DFT results

Formula, Symmetry, Case, Functional, Result
SrCu2O3, Pmmn, "(100) surface, 6.0 Å film", PBE, avg. NN distance rNN 2.020 Å; extent of the slab's atomic coordinates along the surface normal 4.104 Å; minimum atomic pair distance r_min 1.873 Å
Ga4Al3As7, "Cm, No. 8", "point defect V_Al⁰ (site 1 of 3), 42-atom supercell, referenced to the pure elements", PBEsol, E_f 3.75 eV